Relaxed structures from a DFT study of Al(N(CH3)2)2I adsorbed on Al-terminated D023-ZrAl3(110)

They can include metastable forms and reference structures, such as a clean host or a free molecule. Learned potentials proposed many of the starting structures, and made any amorphous part.

A slab (Al67C4H12IN2Zr18), relaxed in rev-vdW-DF2 with the first 48 atoms held:
104
Lattice="12.1265 0 0 -0.2084 12.1247 0 0 0 25" pbc="T T F"
Al 6.063 0 6
Al 0.993 1.01 6
Al 8.05 2.021 6
Al 2.979 3.031 6
Al 10.036 4.042 6
Al 4.966 5.052 6
Al -0.104 6.062 6
Al 6.952 7.073 6
Al 1.882 8.083 6
Al 8.938 9.094 6
Al 3.869 10.104 6
Al 10.925 11.114 6
Al 3.529 0.505 7.417
Zr 10.662 1.439 7.417
Zr 5.437 2.602 7.417
Al 0.444 3.537 7.417
Al 7.502 4.546 7.417
Zr 2.508 5.481 7.417
Zr 9.41 6.644 7.417
Al 4.416 7.579 7.417
Al 11.474 8.588 7.417
Zr 6.481 9.523 7.417
Zr 1.256 10.685 7.417
Al 8.389 11.62 7.417
Al 6.063 0 8.834
Al 0.993 1.01 8.834
Al 8.05 2.021 8.834
Al 2.979 3.031 8.834
Al 10.036 4.042 8.834
Al 4.966 5.052 8.834
Al -0.104 6.062 8.834
Al 6.952 7.073 8.834
Al 1.882 8.083 8.834
Al 8.938 9.094 8.834
Al 3.869 10.104 8.834
Al 10.925 11.114 8.834
Zr 3.451 0.581 10.25
Al 10.584 1.516 10.25
Al 5.515 2.525 10.25
Zr 0.522 3.46 10.25
Zr 7.423 4.623 10.25
Al 2.43 5.558 10.25
Al 9.488 6.567 10.25
Zr 4.495 7.502 10.25
Zr 11.396 8.665 10.25
Al 6.403 9.599 10.25
Al 1.334 10.608 10.25
Zr 8.467 11.543 10.25
Al 6.067 0.003 11.637
Al 8.049 2.016 11.557
Al 10.029 4.046 11.585
Al -0.101 6.065 11.587
Al 1.88 8.077 11.584
Al 3.872 10.103 11.558
Al 0.988 1.008 11.688
Al 2.966 3.009 11.726
Al 4.974 5.058 11.696
Al 6.943 7.068 11.711
Al 8.948 9.116 11.724
Al 10.9 11.096 11.724
Zr 10.641 1.458 13.045
Zr 9.43 6.652 13.04
Zr 1.257 10.663 13.036
Zr 5.455 2.598 13.07
Zr 2.517 5.47 13.064
Zr 6.464 9.534 13.051
Al 7.458 4.637 13.338
Al 3.467 0.562 13.389
Al 4.484 7.51 13.407
Al 11.406 8.656 13.42
Al 8.403 11.6 13.413
Al 0.526 3.459 13.468
Al 8.058 2.101 14.195
Al 10.043 4.064 14.238
Al -0.097 6.062 14.241
Al 1.879 8.064 14.234
Al 3.852 10.062 14.178
Al 5.812 12.088 14.42
Al 0.963 0.971 14.457
Al 5.008 5.067 14.473
Al 6.962 7.071 14.519
Al 8.94 9.128 14.545
Al 10.893 11.109 14.546
Al 2.994 3.047 14.688
Al 5.368 2.278 15.989
N 5.881 0.372 16.399
H 7.972 0.817 16.575
N 3.503 2.771 16.629
H 3.749 11.6 16.615
H 2.568 0.86 16.787
H 4.038 4.826 16.927
H 7.31 11.262 16.967
C 7.202 0.193 17.053
H 5.112 10.582 17.136
C 4.725 11.617 17.118
C 2.66 1.796 17.353
C 3.425 4.04 17.393
H 2.38 4.4 17.418
H 1.644 2.206 17.493
I 6.957 3.678 17.56
H 7.155 0.475 18.117
H 4.587 11.951 18.161
H 3.078 1.571 18.35
H 3.79 3.898 18.423

A slab (Al67C4H12IN2Zr18), relaxed in rev-vdW-DF2 with the first 48 atoms held:
104
Lattice="12.1265 0 0 -0.2084 12.1247 0 0 0 25" pbc="T T F"
Al 6.063 0 6
Al 0.993 1.01 6
Al 8.05 2.021 6
Al 2.979 3.031 6
Al 10.036 4.042 6
Al 4.966 5.052 6
Al -0.104 6.062 6
Al 6.952 7.073 6
Al 1.882 8.083 6
Al 8.938 9.094 6
Al 3.869 10.104 6
Al 10.925 11.114 6
Al 3.529 0.505 7.417
Zr 10.662 1.439 7.417
Zr 5.437 2.602 7.417
Al 0.444 3.537 7.417
Al 7.502 4.546 7.417
Zr 2.508 5.481 7.417
Zr 9.41 6.644 7.417
Al 4.416 7.579 7.417
Al 11.474 8.588 7.417
Zr 6.481 9.523 7.417
Zr 1.256 10.685 7.417
Al 8.389 11.62 7.417
Al 6.063 0 8.834
Al 0.993 1.01 8.834
Al 8.05 2.021 8.834
Al 2.979 3.031 8.834
Al 10.036 4.042 8.834
Al 4.966 5.052 8.834
Al -0.104 6.062 8.834
Al 6.952 7.073 8.834
Al 1.882 8.083 8.834
Al 8.938 9.094 8.834
Al 3.869 10.104 8.834
Al 10.925 11.114 8.834
Zr 3.451 0.581 10.25
Al 10.584 1.516 10.25
Al 5.515 2.525 10.25
Zr 0.522 3.46 10.25
Zr 7.423 4.623 10.25
Al 2.43 5.558 10.25
Al 9.488 6.567 10.25
Zr 4.495 7.502 10.25
Zr 11.396 8.665 10.25
Al 6.403 9.599 10.25
Al 1.334 10.608 10.25
Zr 8.467 11.543 10.25
Al 8.05 2.026 11.555
Al 10.032 4.039 11.637
Al 12.019 6.064 11.559
Al 1.884 8.089 11.584
Al 3.865 10.101 11.587
Al 5.861 12.12 11.585
Al 1.007 1.033 11.726
Al 2.985 3.034 11.687
Al 4.99 5.07 11.724
Al 6.942 7.05 11.724
Al 8.947 9.098 11.711
Al 10.916 11.108 11.697
Zr 5.458 2.584 13.044
Zr 2.507 5.504 13.036
Zr 6.46 9.515 13.04
Zr 10.643 1.444 13.069
Zr 9.426 6.632 13.052
Zr 1.247 10.696 13.065
Al 8.433 11.528 13.339
Al 0.504 3.481 13.388
Al 7.487 4.567 13.411
Al 4.484 7.51 13.42
Al 11.407 8.656 13.408
Al 3.447 0.582 13.467
Al 8.04 1.939 14.19
Al -0.089 6.103 14.18
Al 1.885 8.102 14.234
Al 3.861 10.104 14.241
Al 5.847 12.102 14.238
Al 10.075 4.078 14.421
Al 3.01 3.071 14.454
Al 4.997 5.057 14.546
Al 6.95 7.038 14.545
Al 8.928 9.095 14.519
Al 10.883 11.101 14.477
Al 0.979 0.997 14.684
Al 10.732 1.762 15.989
N 10.197 3.663 16.401
N 0.475 1.289 16.624
H 8.113 3.18 16.559
H -0.024 4.593 16.64
H 1.378 3.216 16.757
H 11.894 11.353 16.942
C 8.868 3.819 17.042
H 8.533 4.868 16.953
C 11.123 4.554 17.134
H 10.717 5.581 17.156
C 1.306 2.285 17.332
C 0.575 0.028 17.401
H 1.418 11.813 17.428
H 2.33 1.893 17.47
I 9.167 0.338 17.563
H 8.91 3.538 18.107
H 11.259 4.214 18.176
H 0.892 2.511 18.331
H 0.209 0.174 18.43

A slab (Al67C4H12IN2Zr18), relaxed in rev-vdW-DF2 with the first 48 atoms held:
104
Lattice="12.1265 0 0 -0.2084 12.1247 0 0 0 25" pbc="T T F"
Al 6.063 0 6
Al 0.993 1.01 6
Al 8.05 2.021 6
Al 2.979 3.031 6
Al 10.036 4.042 6
Al 4.966 5.052 6
Al -0.104 6.062 6
Al 6.952 7.073 6
Al 1.882 8.083 6
Al 8.938 9.094 6
Al 3.869 10.104 6
Al 10.925 11.114 6
Al 3.529 0.505 7.417
Zr 10.662 1.439 7.417
Zr 5.437 2.602 7.417
Al 0.444 3.537 7.417
Al 7.502 4.546 7.417
Zr 2.508 5.481 7.417
Zr 9.41 6.644 7.417
Al 4.416 7.579 7.417
Al 11.474 8.588 7.417
Zr 6.481 9.523 7.417
Zr 1.256 10.685 7.417
Al 8.389 11.62 7.417
Al 6.063 0 8.834
Al 0.993 1.01 8.834
Al 8.05 2.021 8.834
Al 2.979 3.031 8.834
Al 10.036 4.042 8.834
Al 4.966 5.052 8.834
Al -0.104 6.062 8.834
Al 6.952 7.073 8.834
Al 1.882 8.083 8.834
Al 8.938 9.094 8.834
Al 3.869 10.104 8.834
Al 10.925 11.114 8.834
Zr 3.451 0.581 10.25
Al 10.584 1.516 10.25
Al 5.515 2.525 10.25
Zr 0.522 3.46 10.25
Zr 7.423 4.623 10.25
Al 2.43 5.558 10.25
Al 9.488 6.567 10.25
Zr 4.495 7.502 10.25
Zr 11.396 8.665 10.25
Al 6.403 9.599 10.25
Al 1.334 10.608 10.25
Zr 8.467 11.543 10.25
Al 6.066 0 11.585
Al 8.056 2.021 11.578
Al 10.036 4.035 11.578
Al -0.105 6.06 11.585
Al 1.881 8.093 11.591
Al 3.858 10.104 11.591
Al 1.002 1.026 11.719
Al 2.992 3.039 11.677
Al 4.99 5.073 11.723
Al 6.932 7.048 11.723
Al 8.931 9.081 11.677
Al 10.909 11.104 11.719
Zr 5.473 2.591 13.038
Zr 2.505 5.516 13.029
Zr 9.421 6.607 13.038
Zr 6.445 9.525 13.029
Zr 10.67 1.431 13.107
Zr 1.235 10.705 13.09
Al 0.534 3.48 13.333
Al 8.447 11.531 13.331
Al 3.474 0.579 13.427
Al 7.457 4.59 13.434
Al 4.472 7.524 13.402
Al 11.398 8.641 13.428
Al 8.06 1.996 14.243
Al 10.06 4.032 14.244
Al -0.098 6.063 14.231
Al 1.874 8.101 14.246
Al 3.85 10.112 14.246
Al 5.854 12.118 14.231
Al 3.041 3.089 14.425
Al 8.881 9.031 14.425
Al 4.986 5.075 14.54
Al 6.929 7.052 14.54
Al 1.067 1.072 14.626
Al 10.862 11.04 14.627
Al 10.926 1.18 16.094
H 0.262 3.609 16.286
H 8.31 11.811 16.28
N 0.692 1.533 16.57
N 10.391 11.408 16.57
H 1.906 3.262 16.888
H 8.676 10.172 16.882
C 8.97 11.237 16.947
C 0.844 2.954 16.951
H 0.093 10.474 17.143
H 1.439 11.838 17.137
C 1.526 0.74 17.5
C 11.19 10.583 17.502
H 2.533 1.189 17.557
I 9.397 2.689 17.606
H 10.753 9.57 17.557
H 0.497 3.116 17.986
H 8.801 11.582 17.982
H 1.099 0.724 18.518
H 11.198 11.01 18.52

A slab (Al67C4H12IN2Zr18), relaxed in rev-vdW-DF2 with the first 48 atoms held:
104
Lattice="12.1265 0 0 -0.2084 12.1247 0 0 0 25" pbc="T T F"
Al 6.063 0 6
Al 0.993 1.01 6
Al 8.05 2.021 6
Al 2.979 3.031 6
Al 10.036 4.042 6
Al 4.966 5.052 6
Al -0.104 6.062 6
Al 6.952 7.073 6
Al 1.882 8.083 6
Al 8.938 9.094 6
Al 3.869 10.104 6
Al 10.925 11.114 6
Al 3.529 0.505 7.417
Zr 10.662 1.439 7.417
Zr 5.437 2.602 7.417
Al 0.444 3.537 7.417
Al 7.502 4.546 7.417
Zr 2.508 5.481 7.417
Zr 9.41 6.644 7.417
Al 4.416 7.579 7.417
Al 11.474 8.588 7.417
Zr 6.481 9.523 7.417
Zr 1.256 10.685 7.417
Al 8.389 11.62 7.417
Al 6.063 0 8.834
Al 0.993 1.01 8.834
Al 8.05 2.021 8.834
Al 2.979 3.031 8.834
Al 10.036 4.042 8.834
Al 4.966 5.052 8.834
Al -0.104 6.062 8.834
Al 6.952 7.073 8.834
Al 1.882 8.083 8.834
Al 8.938 9.094 8.834
Al 3.869 10.104 8.834
Al 10.925 11.114 8.834
Zr 3.451 0.581 10.25
Al 10.584 1.516 10.25
Al 5.515 2.525 10.25
Zr 0.522 3.46 10.25
Zr 7.423 4.623 10.25
Al 2.43 5.558 10.25
Al 9.488 6.567 10.25
Zr 4.495 7.502 10.25
Zr 11.396 8.665 10.25
Al 6.403 9.599 10.25
Al 1.334 10.608 10.25
Zr 8.467 11.543 10.25
Al 8.045 2.015 11.557
Al 10.041 4.043 11.584
Al -0.096 6.062 11.591
Al 1.879 8.077 11.586
Al 3.871 10.107 11.576
Al 5.863 12.119 11.637
Al 0.996 1.012 11.686
Al 2.964 3.027 11.687
Al 4.984 5.08 11.731
Al 6.95 7.079 11.708
Al 8.95 9.117 11.73
Al 10.906 11.097 11.729
Zr 10.641 1.45 13.039
Zr 5.445 2.591 13.021
Zr 9.436 6.641 13.044
Zr 1.258 10.66 13.042
Zr 2.53 5.478 13.086
Zr 6.46 9.539 13.069
Al 3.456 0.541 13.316
Al 0.507 3.458 13.325
Al 7.429 4.654 13.319
Al 11.413 8.647 13.412
Al 8.4 11.594 13.428
Al 4.504 7.49 13.488
Al 8.075 2.087 14.166
Al 10.05 4.053 14.232
Al -0.086 6.053 14.247
Al 1.886 8.073 14.238
Al 3.854 10.074 14.213
Al 5.822 12.086 14.447
Al 0.927 0.95 14.534
Al 2.98 3.083 14.517
Al 6.983 7.095 14.514
Al 8.951 9.121 14.547
Al 10.893 11.098 14.549
Al 5.047 5.025 14.751
Al 5.531 2.422 15.703
N 5.874 0.641 16.445
H 7.688 4.259 16.37
N 5.573 4.148 16.631
H 3.661 12.076 16.634
H 7.959 1.053 16.688
I 1.756 2.078 16.932
C 6.923 4.504 17.124
C 7.145 0.507 17.194
C 4.612 12.035 17.182
H 3.565 4.348 17.312
H 6.987 5.587 17.332
H 4.903 10.976 17.302
H 7.236 11.57 17.258
C 4.588 4.519 17.671
H 4.692 5.59 17.917
H 7.156 3.961 18.058
H 4.661 0.344 18.184
H 7.042 0.904 18.219
H 4.74 3.936 18.598

A slab (Al67C4H12IN2Zr18), relaxed in rev-vdW-DF2 with the first 48 atoms held:
104
Lattice="12.1265 0 0 -0.2084 12.1247 0 0 0 25" pbc="T T F"
Al 6.063 0 6
Al 0.993 1.01 6
Al 8.05 2.021 6
Al 2.979 3.031 6
Al 10.036 4.042 6
Al 4.966 5.052 6
Al -0.104 6.062 6
Al 6.952 7.073 6
Al 1.882 8.083 6
Al 8.938 9.094 6
Al 3.869 10.104 6
Al 10.925 11.114 6
Al 3.529 0.505 7.417
Zr 10.662 1.439 7.417
Zr 5.437 2.602 7.417
Al 0.444 3.537 7.417
Al 7.502 4.546 7.417
Zr 2.508 5.481 7.417
Zr 9.41 6.644 7.417
Al 4.416 7.579 7.417
Al 11.474 8.588 7.417
Zr 6.481 9.523 7.417
Zr 1.256 10.685 7.417
Al 8.389 11.62 7.417
Al 6.063 0 8.834
Al 0.993 1.01 8.834
Al 8.05 2.021 8.834
Al 2.979 3.031 8.834
Al 10.036 4.042 8.834
Al 4.966 5.052 8.834
Al -0.104 6.062 8.834
Al 6.952 7.073 8.834
Al 1.882 8.083 8.834
Al 8.938 9.094 8.834
Al 3.869 10.104 8.834
Al 10.925 11.114 8.834
Zr 3.451 0.581 10.25
Al 10.584 1.516 10.25
Al 5.515 2.525 10.25
Zr 0.522 3.46 10.25
Zr 7.423 4.623 10.25
Al 2.43 5.558 10.25
Al 9.488 6.567 10.25
Zr 4.495 7.502 10.25
Zr 11.396 8.665 10.25
Al 6.403 9.599 10.25
Al 1.334 10.608 10.25
Zr 8.467 11.543 10.25
Al 6.065 0.005 11.581
Al 8.044 2.019 11.581
Al 10.04 4.04 11.552
Al -0.105 6.062 11.625
Al 1.882 8.084 11.625
Al 3.87 10.1 11.552
Al 1.005 1.019 11.711
Al 2.959 3.03 11.721
Al 4.966 5.073 11.721
Al 6.944 7.061 11.712
Al 8.964 9.101 11.723
Al 10.917 11.088 11.723
Zr 10.646 1.425 13.037
Zr 9.408 6.617 13.048
Zr 6.494 9.539 13.037
Zr 1.282 10.687 13.048
Zr 5.419 2.62 13.062
Zr 2.479 5.509 13.089
Al 0.474 3.473 13.322
Al 4.48 7.549 13.324
Al 3.453 0.602 13.419
Al 7.402 4.62 13.421
Al 11.506 8.556 13.444
Al 8.469 11.542 13.431
Al 6.078 0.02 14.23
Al 8.03 2.006 14.23
Al 9.951 3.992 14.167
Al 3.916 10.189 14.168
Al 11.922 5.92 14.398
Al 2.02 8.185 14.397
Al 0.987 1.022 14.531
Al 6.939 7.079 14.532
Al 8.983 9.079 14.542
Al 10.94 11.07 14.542
Al 2.967 3.054 14.575
Al 4.942 5.064 14.577
Al 2.04 5.94 16.002
H 0.556 3.518 16.26
H 4.43 7.482 16.269
N 0.122 5.611 16.38
N 2.327 7.865 16.379
H 10.995 3.91 16.697
H 3.994 9.159 16.706
C 12.052 4.216 16.83
H 11.259 7.459 16.801
C 3.714 8.095 16.837
H 0.452 8.806 16.79
H 10.36 6.007 17.248
C 11.369 6.454 17.222
C 1.458 8.723 17.216
H 1.877 9.744 17.242
I 3.416 4.595 17.816
H 0.182 4.119 17.899
H 3.812 7.84 17.906
H 11.747 6.523 18.256
H 1.392 8.345 18.251
